First-principles data

Formula  System  Theory  Remark  Log10 of the uptake rate on Ru(0001) over that on SiOCH (250 °C)  Log10 of the uptake rate on Ru(0001) over that on SiOCH (350 °C)
bare Ru(0001) versus methylated amorphous SiO2 (a model of SiOCH), with 2.8 Si-CH3 and 1.4 OH per nm²  initial uptake of (2,4-dimethylpentadienyl)(ethylcyclopentadienyl)ruthenium after the inhibitor 3-hexyne (100 Pa; a layer with a one-molecule gap in each cell wherever it stays), precursor at 10 Pa  transition-state theory on r²SCAN+rVV10 (no better than guessing on published processes)  this method missed its lab check on sticking probabilities; first steps on ideal surfaces, not a film's selectivity; one patch of a glass that a learned potential made; the slab may have a lower form; this approach missed its lab check on selectivity; uptake on Ru(0001) is rough; uptake on SiOCH may be too low  1.7  0.9